Calculated properties

Compound  Case  Method  Remark  Result
ferroelectric o-phase (Pca21) ZrO2 (001) layer between two grounded V-terminated VN (111) contacts  abrupt-interface monodomain model, film of 8 cation planes numbered in the direction P points, VN (rock salt) epitaxially strained to the film, P vs. cubic fluorite  r2SCAN+rVV10  not checked against measurements; the electrode is strained by up to 5.0%  average Bader charge of the cations in cation plane 7 2.67 e; average Bader charge of the cations in cation plane 8 2.19 e
Mo/o-Hf0.5Zr0.5O2/Mo stack in short circuit ((001)-oriented Pca2_1 film, (110)-oriented metal)  8 cation planes thick, ordered alloy, bcc Mo strained to fit the film, abrupt single-domain model, polarization counted from cubic fluorite, with 1/2 O removed for each outermost cation at its top interface, polarized away from the top interface, planes counted from the interface that the polarization points away from  r2SCAN+rVV10  not checked against measurements  average Bader charge of the cations in cation plane 7 2.66 e; average Bader charge of the cations in cation plane 8 2.26 e
w-Al0.67Sc0.33N(0001) capacitor (Al(111) electrodes, shorted, V = 0)  8 cation planes thick, ordered alloy with zigzag chains of the rarer cation, fcc Al strained to fit the film, abrupt single-domain model, with 1/3 F added for each outermost cation at its top interface, polarized toward the top interface, planes counted from the interface that the polarization points away from  r2SCAN+rVV10  not checked against measurements; an electrode reconstructed  average Bader charge of the cations in cation plane 7 2.23 e; average Bader charge of the cations in cation plane 8 2.12 e
a shorted capacitor of polar (Pca21) Hf0.5Zr0.5O2 (001) between Re(0001) electrodes  8 cation planes thick, ordered alloy, hcp Re strained to fit the film, abrupt single-domain model, polarization counted from cubic fluorite, planes counted from the interface that the polarization points away from  r2SCAN+rVV10  not checked against measurements; the electrode is strained by up to 5.5%  average Bader charge of the cations in cation plane 7 2.67 e; average Bader charge of the cations in cation plane 8 2.38 e
metal-ferroelectric-metal stack of (001)-oriented P4mm KNbO3 and V(001) electrodes at zero bias  17 cation planes thick, ending in NbO2, bcc V strained to fit the film, abrupt single-domain model, planes counted from the interface that the polarization points away from  r2SCAN+rVV10  not checked against measurements; the electrode is strained by up to 5.8%  average Bader charge of the cations in cation plane 7 2.86 e; average Bader charge of the cations in cation plane 8 0.83 e; average Bader charge of the cations in cation plane 9 2.86 e; average Bader charge of the cations in cation plane 10 0.83 e; average Bader charge of the cations in cation plane 11 2.86 e; average Bader charge of the cations in cation plane 12 0.83 e
metal-ferroelectric-metal stack of (001)-oriented P4mm BaTiO3 and Ir(001) electrodes at zero bias  17 cation planes thick, ending in BaO, fcc Ir strained to fit the film, abrupt single-domain model, planes counted from the interface that the polarization points away from  r2SCAN+rVV10  not checked against measurements  average Bader charge of the cations in cation plane 7 1.57 e; average Bader charge of the cations in cation plane 8 2.28 e; average Bader charge of the cations in cation plane 9 1.57 e; average Bader charge of the cations in cation plane 10 2.28 e; average Bader charge of the cations in cation plane 11 1.57 e; average Bader charge of the cations in cation plane 12 2.28 e
w-Al0.67Sc0.33N(0001) capacitor (Pd(111) electrodes, shorted, V = 0)  8-cation-layer monodomain film, minority cations ordered in zigzag chains, sharp interfaces, fcc Pd electrodes strained to the film lattice, layer index increasing in the direction of the polarization  r2SCAN+rVV10  not checked against measurements  average Bader charge of the cations in cation plane 7 2.23 e; average Bader charge of the cations in cation plane 8 2.16 e
a shorted capacitor of wurtzite Al0.75Y0.25N (0001) between Ta-ended TaN(111) electrodes  8 cation planes thick, ordered alloy with zigzag chains of the rarer cation, rock-salt TaN strained to fit the film, abrupt single-domain model, planes counted from the interface that the polarization points away from  r2SCAN+rVV10  not checked against measurements; the electrode is strained by up to 7.8%; an electrode reconstructed  average Bader charge of the cations in cation plane 7 2.28 e; average Bader charge of the cations in cation plane 8 1.78 e
VN(001)/w-AlN(0001)/VN(001) heterostructure under short-circuit boundary conditions  single-domain slab with 8 cation planes, rock-salt-structured VN strained to match it, abrupt contacts, planes indexed in the direction of the polarization  r2SCAN+rVV10  not checked against measurements; the electrode is strained by up to 7.3%; an electrode reconstructed  average Bader charge of the cations in cation plane 7 2.40 e; average Bader charge of the cations in cation plane 8 2.37 e
metal-ferroelectric-metal stack of (001)-oriented P4mm PbTiO3 and Pt(001) electrodes at zero bias  17 cation planes thick, ending in PbO, fcc Pt strained to fit the film, abrupt single-domain model, with La in place of all the outermost cations at its top interface, polarized away from the top interface, planes counted from the interface that the polarization points away from  r2SCAN+rVV10  not checked against measurements  average Bader charge of the cations in cation plane 7 1.43 e; average Bader charge of the cations in cation plane 8 2.29 e; average Bader charge of the cations in cation plane 9 1.43 e; average Bader charge of the cations in cation plane 10 2.29 e; average Bader charge of the cations in cation plane 11 1.43 e; average Bader charge of the cations in cation plane 12 2.29 e
short-circuited SrRuO3/PbTiO3/SrRuO3 (001) capacitor with a tetragonal P4mm film and SrO-terminated electrodes  single-domain TiO2-terminated slab at -2% biaxial misfit strain, 17 cation layers thick, cubic perovskite SrRuO3 constrained to the slab's in-plane lattice, abrupt contacts, polarization directed away from the contact where layer numbering starts  r2SCAN+rVV10  not checked against measurements  average Bader charge of the cations in cation plane 7 2.30 e; average Bader charge of the cations in cation plane 8 1.44 e; average Bader charge of the cations in cation plane 9 2.30 e; average Bader charge of the cations in cation plane 10 1.44 e; average Bader charge of the cations in cation plane 11 2.30 e; average Bader charge of the cations in cation plane 12 1.44 e
w-AlN(0001) capacitor (Nb(110) electrodes, shorted, V = 0)  8 cation planes thick, bcc Nb strained to fit the film, abrupt single-domain model, planes counted from the interface that the polarization points away from  r2SCAN+rVV10  not checked against measurements  average Bader charge of the cations in cation plane 7 2.40 e; average Bader charge of the cations in cation plane 8 1.83 e
W/o-Hf0.5Zr0.5O2/W stack in short circuit ((001)-oriented Pca2_1 film, (110)-oriented metal)  8 cation planes thick, ordered alloy, bcc W strained to fit the film, abrupt single-domain model, polarization counted from cubic fluorite, with 1/2 O removed and 1/2 N added for each outermost cation at its top interface, polarized away from the top interface, planes counted from the interface that the polarization points away from  r2SCAN+rVV10  not checked against measurements  average Bader charge of the cations in cation plane 7 2.66 e; average Bader charge of the cations in cation plane 8 2.29 e
w-Al0.86Sc0.14N(0001) capacitor (Pt(111) electrodes, shorted, V = 0)  8-cation-layer monodomain film, minority cations ordered in zigzag chains, sharp interfaces, fcc Pt electrodes strained to the film lattice, layer index increasing in the direction of the polarization  r2SCAN+rVV10  not checked against measurements  average Bader charge of the cations in cation plane 7 2.32 e; average Bader charge of the cations in cation plane 8 2.28 e
Rh/o-Hf0.5Zr0.5O2/Rh stack in short circuit ((001)-oriented Pca2_1 film, (110)-oriented metal)  8 cation planes thick, ordered alloy, fcc Rh strained to fit the film, abrupt single-domain model, polarization counted from cubic fluorite, polarized from bottom to top, with one O vacancy in the outermost layer at the bottom interface, one per 79 Å², neutral cell, planes counted from the interface that the polarization points away from  r2SCAN+rVV10  not checked against measurements  average Bader charge of the cations in cation plane 7 2.67 e; average Bader charge of the cations in cation plane 8 2.44 e
Cu/o-HfO2/Cu stack in short circuit ((001)-oriented Pca2_1 film, (111)-oriented metal)  8 cation planes thick, fcc Cu strained to fit the film, abrupt single-domain model, polarization counted from cubic fluorite, planes counted from the interface that the polarization points away from  r2SCAN+rVV10  not checked against measurements; the electrode is strained by up to 5.3%  average Bader charge of the cations in cation plane 7 2.66 e; average Bader charge of the cations in cation plane 8 2.48 e
a shorted capacitor of wurtzite AlN (0001) between W(110) electrodes  10 cation planes thick, bcc W strained to fit the film, abrupt single-domain model, planes counted from the interface that the polarization points away from  r2SCAN+rVV10  not checked against measurements  average Bader charge of the cations in cation plane 7 2.40 e; average Bader charge of the cations in cation plane 8 2.40 e; average Bader charge of the cations in cation plane 9 2.39 e; average Bader charge of the cations in cation plane 10 2.20 e
a shorted capacitor of tetragonal (P4mm) KNbO3 (001) between Co-ended CoAl(001) electrodes  17 cation planes thick, ending in KO, CsCl-type CoAl strained to fit the film, abrupt single-domain model, planes counted from the interface that the polarization points away from  r2SCAN+rVV10  not checked against measurements  average Bader charge of the cations in cation plane 7 0.83 e; average Bader charge of the cations in cation plane 8 2.86 e; average Bader charge of the cations in cation plane 9 0.83 e; average Bader charge of the cations in cation plane 10 2.86 e; average Bader charge of the cations in cation plane 11 0.83 e; average Bader charge of the cations in cation plane 12 2.86 e
wurtzite-phase GaN (0001) layer between two grounded N-terminated TaN (111) contacts  single-domain slab with 8 cation planes, rock-salt-structured TaN strained to match it, abrupt contacts, planes indexed in the direction of the polarization  r2SCAN+rVV10  not checked against measurements; an electrode reconstructed  average Bader charge of the cations in cation plane 7 1.62 e; average Bader charge of the cations in cation plane 8 1.64 e
a shorted capacitor of polar (Pca21) Hf0.5Zr0.5O2 (001) between CoAl(110) electrodes  8 cation planes thick, ordered alloy, CsCl-type CoAl strained to fit the film, abrupt single-domain model, polarization counted from cubic fluorite, polarized from bottom to top, with one O moved from the film's outermost layer into the electrode at the bottom interface, one per 79 Å², neutral cell, planes counted from the interface that the polarization points away from  r2SCAN+rVV10  not checked against measurements; the electrode is strained by up to 6.9%  average Bader charge of the cations in cation plane 7 2.67 e; average Bader charge of the cations in cation plane 8 2.38 e
w-AlN(0001) capacitor (Pt(111) electrodes, shorted, V = 0)  MFM stack with abrupt interfaces, single-domain FE of 16 cation layers, FCC platinum strained to the FE lattice, first layer at the contact with P directed away from the metal  r2SCAN+rVV10  not checked against measurements; an electrode reconstructed  average Bader charge of the cations in cation plane 7 2.40 e; average Bader charge of the cations in cation plane 8 2.40 e; average Bader charge of the cations in cation plane 9 2.40 e; average Bader charge of the cations in cation plane 10 2.40 e; average Bader charge of the cations in cation plane 11 2.40 e; average Bader charge of the cations in cation plane 12 2.40 e
short-circuited SrNbO3/PbZr0.5Ti0.5O3/SrNbO3 (001) capacitor with a tetragonal P4mm film and SrO-terminated electrodes  17 cation planes thick, ending in (Zr,Ti)O2, ordered alloy, cubic perovskite SrNbO3 strained to fit the film, abrupt single-domain model, planes counted from the interface that the polarization points away from  r2SCAN+rVV10  not checked against measurements  average Bader charge of the cations in cation plane 7 2.46 e; average Bader charge of the cations in cation plane 8 1.40 e; average Bader charge of the cations in cation plane 9 2.46 e; average Bader charge of the cations in cation plane 10 1.40 e; average Bader charge of the cations in cation plane 11 2.46 e; average Bader charge of the cations in cation plane 12 1.40 e